First-principles data

ZrTa2WC4 (I-4m2), (1 0 0) face, slab thickness = 8.9 Å by HSE06 (remark: doubtful: it includes the strain energy of another functional's geometry) => surface energy 1.52 J/m²
Hf3Ti2Se9Te (P3m1) by r²SCAN+D3(BJ) => lattice constant a 3.696 Å, lattice constant c 31.03 Å
Zr2WMoS8 (Pmm2), Se substituting for S (next to 2 Mo and 1 Zr), 1 in 16 by r2SCAN => density of states within about 0.4 eV of the Fermi level 0.500 states/eV per atom
inverse perovskite Sr3GeO (Pnma) by mBJ => calculated widest gap near the Fermi level 0.743 eV, calculated gap between filled and empty levels 0.743 eV